Simulation summary

As measured, MgF2 (P42/mnm) has a cohesive energy of 4.91 eV per atom (heats of formation).
Q: What does r2SCAN give for tetragonal magnesium difluoride?
A: The cohesive energy is 4.99 eV atom⁻¹.

Task: estimate the r2SCAN result for Ag2KPS4 (I-42m, #121).
Answer: cohesive energy 3.31 eV atom⁻¹

Q: What does r2SCAN give for Ti5Si3 (P63/mcm)?
A: The cohesive energy is 5.47 eV atom⁻¹.

Experimentally, PtS (P42/mmc) has a cohesive energy of 921 kJ/mol (heats of formation).
Q: What does RPA give for platinous sulfide (P42/mmc, #131) (on the r2SCAN structure)?
A: The cohesive energy is 4.59 eV atom⁻¹.

Q: What does r2SCAN give for Ni2Mo3O8 (nickel molybdenum oxide) (P63mc, #186)?
A: The cohesive energy is 5.57 eV atom⁻¹.

In the lab, V4O7 (P-1) shows a cohesive energy of 6.0567 eV per atom (triclinic, 0 K).
Q: What does r²SCAN+rVV10 give for Magnéli phase tetravanadium heptoxide?
A: The cohesive energy is 6.33 eV atom⁻¹.

Q: What does r²SCAN+rVV10 give for BaAg2SnS4 (barium silver tin sulfide) (I222, #23)?
A: The cohesive energy is 3.97 eV atom⁻¹.

Measurements on GaSb (F-43m) find a cohesive energy of 139 kcal/mol (four-coordinate structure).
Q: What does diffusion Monte Carlo give for zinc-blende GaSb (F-43m) (on the r2SCAN+rVV10 structure)?
A: The cohesive energy is 2.94 eV atom⁻¹.

Q: What does AFQMC give for sodium wolframate (Fd-3m, #227) (on the r2SCAN structure)?
A: The cohesive energy is 5.43 eV atom⁻¹.

Q: What does r2SCAN give for half-Heusler HfNiSn (F-43m)?
A: The cohesive energy is 5.45 eV atom⁻¹.

In the lab, MnO (Fm-3m) shows a cohesive energy of 4.76 eV per atom (cubic, atomization enthalpy at 298 K, thermochemical cycle).
Q: What does r2SCAN give for B1 manganous oxide?
A: The cohesive energy is 4.90 eV atom⁻¹.

Q: What does r²SCAN+rVV10 give for AsK3S11Ta2 (Cc, #9)?
A: The cohesive energy is 4.30 eV atom⁻¹.

Task: estimate the r2SCAN result for B2CaO8Si2 (Pnma, #62).
Answer: cohesive energy 6.57 eV atom⁻¹

Task: estimate the r²SCAN+rVV10 result for double perovskite AlCa2O6Ta.
Answer: cohesive energy 6.79 eV atom⁻¹

Task: estimate the r2SCAN result for CdCuO6Se2 (P21/c, #14).
Answer: cohesive energy 3.67 eV atom⁻¹

Experimentally, ZrO2 (P21/c) has a cohesive energy of 7.562 eV per atom (monoclinic, 0 K).
Q: What does r²SCAN+rVV10 give for monoclinic ZrO2 (P21/c)?
A: The cohesive energy is 7.69 eV atom⁻¹.

Task: estimate the r²SCAN+rVV10 result for the Rh-Ti-Sn compound Rh2TiSn (I4/mmm, #139).
Answer: cohesive energy 5.81 eV atom⁻¹

Q: What does r²SCAN+rVV10 give for orthorhombic europium manganite?
A: The cohesive energy is 5.72 eV atom⁻¹.

Q: What does r2SCAN give for cubic silicon diarsenide?
A: The cohesive energy is 3.43 eV atom⁻¹.

Task: estimate the r²SCAN+rVV10 result for PGO (P3, #143).
Answer: cohesive energy 4.71 eV atom⁻¹

Q: What does RPA give for the Sc-Ni compound ScNi2 (Fd-3m, #227) (on the r2SCAN structure)?
A: The cohesive energy is 4.63 eV atom⁻¹.

When TiTe2 (P-3m1) is measured, the cohesive energy is 3.84 eV per atom (heats of formation).
Task: estimate the r2SCAN result for 1T-titanium(IV) telluride (P-3m1, #164).
Answer: cohesive energy 3.89 eV atom⁻¹

Task: estimate the r2SCAN result for Bi2Mo3O12 (P21/c).
Answer: cohesive energy 5.18 eV atom⁻¹

Task: estimate the r2SCAN result for hexagonal MnPtGa (P63/mmc).
Answer: cohesive energy 4.57 eV atom⁻¹